CuIrAl (space group Pmmm), neutral C interstitial, 24-atom cell / PBE / average DOS within approximately ±0.4 eV of the Fermi level: 0.316 states/eV per atom
CrWSr2O6 (space group P4/mmm) / SCAN / average DOS within approximately ±0.4 eV of the Fermi level: 0.149 states/eV per atom / spin polarisation in the vicinity of the Fermi level: -58.65 % / highest spin magnetic moment among all atomic sites: 2.662 μB
In4Al2N3P3 (space group Cm) / optB88-vdW / average DOS within approximately ±0.4 eV of the Fermi level: 0.109 states/eV per atom
B2CTe, antimony dopant on a tellurium site (Sb_Te) in a sheet, 25% Sb-doped / LDA / average DOS within approximately ±0.4 eV of the Fermi level: 0.202 states/eV per atom
Nb2W2MoS10 (space group Cm) / rVV10 / average DOS within approximately ±0.4 eV of the Fermi level: 0.389 states/eV per atom
Sn4LiNaAs4 (space group P-1), gallium dopant on a tin site (Ga_Sn) (site 1 of 2), 1 in every 12 substituted / r2SCAN / average DOS within approximately ±0.4 eV of the Fermi level: 0.226 states/eV per atom
TiBe3 (space group R-3m) / PBEsol / average DOS within approximately ±0.4 eV of the Fermi level: 0.530 states/eV per atom / spin polarisation in the vicinity of the Fermi level: -8.09 % / highest spin magnetic moment among all atomic sites: 0.591 μB
NiCo2Si6 (space group Immm), copper dopant on a cobalt site (Cu_Co), 12.5% Cu-doped / PBE / average DOS within approximately ±0.4 eV of the Fermi level: 0.204 states/eV per atom
PdNiGeSi (space group P21/m), neutral Ni vacancy, 32-atom cell / PBEsol / average DOS within approximately ±0.4 eV of the Fermi level: 0.333 states/eV per atom
MoNiP2 (space group P6_3/mmc), neutral vacancy on the phosphorus sublattice (V_P), 32 atoms/cell / r2SCAN / average DOS within approximately ±0.4 eV of the Fermi level: 0.362 states/eV per atom
TiLiO2 (space group I4_1/amd), neutral lithium-on-titanium antisite (Li_Ti), 32 atoms/cell / r2SCAN / average DOS within approximately ±0.4 eV of the Fermi level: 0.264 states/eV per atom
ZnLa3O4 (space group P-43m) / PBE (remark: doubtful) / average DOS within approximately ±0.4 eV of the Fermi level: 0.511 states/eV per atom
Ta3CrTe7Se, sheet / PBE / average DOS within approximately ±0.4 eV of the Fermi level: 0.402 states/eV per atom / spin polarisation in the vicinity of the Fermi level: 14.35 % / highest spin magnetic moment among all atomic sites: 2.221 μB
Pt2GeSi (space group Pmn2_1), gallium dopant on a germanium site (Ga_Ge), 25% Ga-doped / SCAN / average DOS within approximately ±0.4 eV of the Fermi level: 0.222 states/eV per atom
Nb2CO (space group P-62m), hafnium dopant on a niobium site (Hf_Nb) (next to 3 C and 3 O), 16.7% Hf-doped / PBE / average DOS within approximately ±0.4 eV of the Fermi level: 0.132 states/eV per atom
TaMoN2 (space group P3m1) / PBE / average DOS within approximately ±0.4 eV of the Fermi level: 0.320 states/eV per atom
Ni3PtGe2Si2 (space group P4mm), aluminum dopant on a silicon site (Al_Si) (10-fold site), -1% equibiaxial strain parallel to (001), Al doping level 25% / r2SCAN / average DOS within approximately ±0.4 eV of the Fermi level: 0.246 states/eV per atom
WC-type niobium nitride (space group P-6m2), tantalum dopant on a niobium site (Ta_Nb), 25% Ta-doped / optB88-vdW / average DOS within approximately ±0.4 eV of the Fermi level: 0.112 states/eV per atom
NiLa2Si3 (space group P-6m2), neutral vacancy on the nickel sublattice (V_Ni), 24 atoms/cell / LDA / average DOS within approximately ±0.4 eV of the Fermi level: 0.596 states/eV per atom
ZnCuO2 (space group P3m1), yttrium dopant on a copper site (Y_Cu), 11.1% Y-doped / PBE (remark: doubtful) / average DOS within approximately ±0.4 eV of the Fermi level: 0.587 states/eV per atom
PbGeCSi (space group R3m), P substituting for C, 14.3% P / AM05 / average DOS within approximately ±0.4 eV of the Fermi level: 0.144 states/eV per atom
Co21Zr2B6 (space group Fm-3m), neutral oxygen interstitial defect (O_i), 29 atoms/cell / PBEsol / average DOS within approximately ±0.4 eV of the Fermi level: 1.063 states/eV per atom / spin polarisation in the vicinity of the Fermi level: -43.96 % / net spin magnetic moment per cell: 22.34 μB / highest spin magnetic moment among all atomic sites: 1.483 μB
Zr3C2N (space group P6_322) / r2SCAN / average DOS within approximately ±0.4 eV of the Fermi level: 0.281 states/eV per atom
HfTa2C3 (space group I4/mmm) / PBE (remark: doubtful) / average DOS within approximately ±0.4 eV of the Fermi level: 0.288 states/eV per atom